Within DFT-HSE06, MoWTa$_2$ (Fm$\bar{3}$m) (remark: doubtful) is found to have an average DOS within approximately ±0.2 eV of the Fermi level of 0.683 states/eV per atom and an avg. Fermi velocity v$_F$ of 7.021 10⁵ m/s. Cd$_3$AgLa$_2$ (P$\bar{6}$m2) (at p = 1.5 GPa) was studied in OFR2, where its average DOS within approximately ±0.2 eV of the Fermi level equals 0.685 states/eV per atom. Within DFT-HSE06, AlNi$_2$Pt (I$\bar{4}$m2) is found to have an average DOS within approximately ±0.2 eV of the Fermi level of 0.282 states/eV per atom, a spin polarisation of the electronic states near the Fermi level of -13.31 % and a maximum atom-resolved spin moment of 1.024 Bohr magnetons. GaCuRhTi (F$\bar{4}$3m) was studied in DFT-HSE06, where its average DOS within approximately ±0.2 eV of the Fermi level equals 0.610 states/eV per atom and its avg. Fermi velocity v$_F$ equals 3.857 10⁵ m/s. Within rSCAN, Al$_3$GaN$_3$As (Amm2) (same cell size and shape as GaAl$_3$N$_3$P) is found to have an average DOS within approximately ±0.2 eV of the Fermi level of 0.066 states/eV per atom. cubic Laves phase Co$_2$Zr (+0.8% strain applied along the [001] axis) was studied in MS2, where its average DOS within approximately ±0.2 eV of the Fermi level equals 1.250 states/eV per atom, its E(ε) − E(0) equals 0.564 meV atom⁻¹ and its stress along the uniaxial loading direction (positive for tension) equals 1.739 GPa. ZrNb4 (C2/m) (on the lattice of TiNb4) was studied in DFT-HSE06, where its average DOS within approximately ±0.2 eV of the Fermi level equals 1.123 states/eV per atom. Within PBEsol+SOC, Zn$_2$CuTa$_3$ (P4/mmm) is found to have an average DOS within approximately ±0.2 eV of the Fermi level of 0.565 states/eV per atom.